Computed values

Calculations on NH₂/Pt(111) (simulation cell of 1.29 nm² in the surface plane) with rev-vdW-DF2 yield a work function at a coverage of 11.7 per nm² of 3.89 eV and an adsorbate Bader charge, averaged over the adlayer, at 11.7 adsorbates/nm² of -0.23 e.

With r2SCAN, we obtain for a free-standing (110) slab, 0.85 nm thick, of IrAl (#221) (4-atomic-layer-thick film) (remark: this method missed its lab check on elements' work functions) a work function of 5.14 eV.

With RPBE//r2SCAN+rVV10, we obtain for F-adsorbed NiAl(110) (θ = 4.3 F/nm², initially adsorbate-free surface) (lateral cell area of 0.92 nm²) (remark: a rebuilt layer, which a real surface needn't reach; r2SCAN+rVV10 missed its lab check on level shifts) a work function of 5.37 eV and a ΔWF vs. unmodified surface of 0.75 eV.

With r2SCAN, we obtain for a free-standing 0.37 nm thick (111) film of TiN (Fm-3m) (3 atomic layers, both faces Ti-terminated) (remark: this method missed its lab check on elements' work functions; magnetic here, unlike the bulk, perhaps spuriously) a work function of 4.55 eV.